First-principles data

With B3LYP-D4/C-PCM, we obtain for the third transition state in the aqueous cleavage of the Si-O bond of Si(OH)3-OTi(OH)3 (a cluster model of a silicate of Ti) by HF with H3O⁺ (3 further explicit waters, etchant at 1 mol/L, its parts already together, associative path; at this point: H transfer) a Si-O distance (bond to the leaving group) of 1.809 Å and a magnitude of the imaginary frequency of 717 cm-1.

Calculations on Ti_V in VSi2 (vanadium disilicide) (P6_222) with r²SCAN yield a relaxation volume (243-site supercell) of 4.2 Å³, a distance from the defect atom to the nearest Si atom of 2.52 Å and a Bader charge of the Ti defect atom of 1.22 e.